According to r2SCAN+D3(BJ)-ATM+SOC, Ga4GeAs2Se in I-42m (remark: doubtful: it includes the strain energy of another functional's geometry) has an E_f of -0.39 eV per atom. According to MACE-MPA-0 (machine-learned potential), NiGa2S4 in I-4 has an E_f of -0.50 eV per atom.